First-principles data

Within r2SCAN+rVV10, NaAg2PuBr6 (R-3) is found to have a volume of 29.2 Å³/atom.

Within r²SCAN, Pd3ErS4 (Pm-3n) is found to have a shear modulus of 27.0 GPa, a Young's modulus of 75.4 GPa, a Poisson ratio of 0.39, a density of 6.94 g/cm³, a hydrostatic bulk modulus of 118 GPa and a universal anisotropy index of 0.79.

Within r²SCAN, In5AgCa (P4/mmm) is found to have a permittivity at 633 nm (ε1) of -22 and a permittivity at 633 nm (ε2) of 19.

V3RbSb5 (P6/mmm) was studied in r2SCAN+rVV10, where its formation energy equals -0.32 eV/atom.

Pt12ZrY3 (P4/mmm) was studied in r²SCAN, where its plasma frequency equals 3.99 eV, its rms Fermi velocity equals 4.18 ×10⁵ m/s, its resistivity times mean free path equals 15.1 ×10⁻¹⁶ Ω m², its lowest plasma frequency equals 3.66 eV, its highest plasma frequency equals 4.15 eV and its resistivity times mean free path along best axis equals 13.7 ×10⁻¹⁶ Ω m².

Within r²SCAN, PdIr3Sc4 (P4/mmm) is found to have a width of hyperbolic range of 0.00 eV and a mean interband ε2 from 800 to 2500 nm of 47.

Bi2In6Co (P-62m) was studied in r2SCAN+rVV10, where its field gradient Vzz (Bi) equals 4.73 ×10²¹ V/m², its field gradient's asymmetry (Bi) equals 0.68, its quadrupole coupling size (Bi) equals 48.3 MHz and its highest NQR line (Bi) equals 7.73 MHz.

Within r²SCAN, Ni20Hf3B6 (Fm-3m) (remark: metallic, and in good metals electrons carry most of the heat) is found to have a bulk over shear modulus of 2.54, a longitudinal sound speed of 6.09 km/s, a transverse sound speed of 3.09 km/s, a mean sound speed of 3.47 km/s, a Debye temperature of 476 K and a minimum lattice thermal conductivity of 1.5 W/(m K).

AlIn2Pd5 (Pbam) was studied in r²SCAN, where its nearest neighbours (Pd–Al) equals 2.56 Å and its nearest neighbours (Pd–In) equals 2.74 Å.

Within r²SCAN, Zr4CNS2 (P-3m1) is found to have a reflectance (450 nm) of 43 %, a reflectance (550 nm) of 50 %, a reflectance (633 nm) of 55 % and a reflectance (650 nm) of 56 %.

Ta2InTe4 (Imm2) was studied in r2SCAN+rVV10, where its mean Bader basin volume (In) equals 30.6 Å³, its mean Bader basin volume (Ta) equals 16.4 Å³ and its mean Bader basin volume (Te) equals 34.6 Å³.

Within HSE06, AgYFr2Cl6 (Fm-3m) is found to have a calculated band gap of 5.30 eV.

Within r2SCAN+rVV10, Sb3Te2 (R-3m) (remark: elastically unstable) is found to have an elastic constant (C11) of 62.7 GPa, an elastic constant (C12) of 40.0 GPa, an elastic constant (C13) of 33.4 GPa, an elastic constant (C33) of 49.3 GPa, an elastic constant (C44) of -3.4 GPa and an elastic constant (C14) of -0.7 GPa.

Within r2SCAN+rVV10, C5H5BO4 (P21/c) is found to have an electron mass (at 11° from a) of 6.5 m_e, an electron mass (at 11° from the normal to the ab plane) of 10 m_e and an electron mass (along b) of 25 m_e.

Within r2SCAN+rVV10, Sn2BeF6 (C2/c) is found to have a field gradient Vzz (Be) of 0.08 ×10²¹ V/m², a field gradient's asymmetry (Be) of 0.20, a quadrupole coupling size (Be) of 0.102 MHz, a highest NQR line (Be) of 0.052 MHz, a field gradient Vzz (Sn) of -22.9 ×10²¹ V/m² and a field gradient's asymmetry (Sn) of 0.08.

Within r²SCAN, CuPtTi (I4mm) is found to have a nearest neighbours (Ti–Pt) of 2.65 Å and a nearest neighbours (Pt–Cu) of 2.66 Å.

GaPd2Te3 (P-3m1) was studied in r2SCAN+rVV10, where its nearest neighbours (Pd–Te) equals 2.64 Å and its nearest neighbours (Pd–Ga) equals 2.68 Å.

Within r²SCAN, NpFrF6 (R-3) is found to have an electron density of states mass of 39 m_e, an effective density of conduction states at 300 K of 6.1e+21 per cm³, a distance to the next conduction band of its spin of 0.00 eV, a distance to the conduction bottom of the other spin of 0.50 eV, a hole density of states mass of 34 m_e and an effective density of valence states at 300 K of 5.1e+21 per cm³.

Within r²SCAN, Ti2MoRh (P4/mmm) is found to have a field gradient Vzz (Ti) of 1.13 ×10²¹ V/m², a field gradient's asymmetry (Ti) of 0.47, a quadrupole coupling size (Ti) of 6.77 MHz, a highest NQR line (Ti) of 1.42 MHz, a field gradient Vzz (Mo) of -6.24 ×10²¹ V/m² and a field gradient's asymmetry (Mo) of 0.00.

SnBeSb2 (I-42d) was studied in r2SCAN+rVV10, where its elastic constant (C11) equals 87.5 GPa, its elastic constant (C12) equals 39.1 GPa, its elastic constant (C13) equals 36.1 GPa, its elastic constant (C33) equals 86.7 GPa, its elastic constant (C44) equals 42.2 GPa and its elastic constant (C66) equals 45.0 GPa.

Within r2SCAN+U+rVV10, MnOCl (P21/m) is found to have a hole density of states mass of 6.8 m_e, an effective density of valence states at 300 K of 4.4e+20 per cm³ and a distance to the next valence band of its spin of 0.41 eV.

PtRhSr (Imma) was studied in r²SCAN, where its interband ε2 (3 eV) equals 9.1 and its interband ε2 (5 eV) equals 6.3.

Within r²SCAN, YbNaP2O7 (P21/c) is found to have a nearest neighbours (P–O) of 1.50 Å, a nearest neighbours (Yb–O) of 2.14 Å and a nearest neighbours (Na–O) of 2.44 Å.

Within r2SCAN + spin-orbit coupling, Bi4CdS7 (Cm) is found to have a valence spin splitting of 14 meV, a conduction spin splitting of 71 meV and a conduction spin splitting coefficient α of 0.77 eV Å.

SnMnLi2Cl6 (R3) was studied in r2SCAN + spin-orbit coupling, where its magnetic anisotropy constant equals 0.0036 MJ/m³ and its magnetic anisotropy energy equals 0.0051 meV per magnetic atom.

ZnIr5Mg2P2 (P4/mbm) was studied in r²SCAN, where its states at the Fermi level equals 0.26 per eV per atom.

Within r²SCAN, Sc6GeSi2Se3 (C2/m) is found to have an absorption of a small sphere in water (400 to 700 nm) of 17 μm²/μm³ and an absorption of a small sphere in water (700 to 1350 nm) of 5.7 μm²/μm³.

Nb2Ba2O7 (C2/m) was studied in r²SCAN, where its distance to the next valence band equals 0.05 eV.

CePuPt2As2 (P-3m1) was studied in r²SCAN, where its sizes of spin moments (with spin-orbit coupling, Ce) equals 0.96 μB and its sizes of spin moments (with spin-orbit coupling, Pu) equals 4.77 μB.

Within r2SCAN+rVV10, K3LuCl6 (R-3) is found to have a field gradient Vzz (Lu) of -0.23 ×10²¹ V/m², a field gradient's asymmetry (Lu) of 0.00, a quadrupole coupling size (Lu) of 19.0 MHz, a highest NQR line (Lu) of 4.07 MHz, a field gradient Vzz (Cl) of 3.84 ×10²¹ V/m² and a field gradient's asymmetry (Cl) of 0.17.

Within r²SCAN, Zn2Pt5Pd (Pbam) is found to have a unscreened plasma energy of free electrons of 5.36 eV, a least unscreened plasma energy over polarisations of 5.12 eV, a plasmonic quality −ε1/ε2 at 633 nm of 0.32, a sunlight absorbed by an opaque piece of 30 %, a daylight through a 10 nm film of 18 % and a width of hyperbolic range of 0.00 eV.

Rh2TaHf3 (P4/mmm) was studied in r²SCAN, where its colour CIELAB (L*) equals 78, its colour CIELAB (a*) equals 4, its colour CIELAB (b*) equals 11 and its colour CIELAB (C*) equals 12.